Simulation summary

HSE06 gives a substitutional Zr impurity at the Hf site neighboring a substitutional N impurity at the O site in m-HfO$_2$ (charge 0, spin 1/2, on the O site with 3 Hf at a mean 2.08 Å, about C1 symmetry, nucleus: Hf with 6 O at 2.06 to 2.26 Å and 1 N at 2.11 Å, 2.11 Å from the atom with the most spin) (remark: this charge is never the stable one) an atomic spin population (Voronoi partitioning) of 0.006 electrons and a l = 0 projected spin population in the atom's PAW sphere of -0.001 electrons.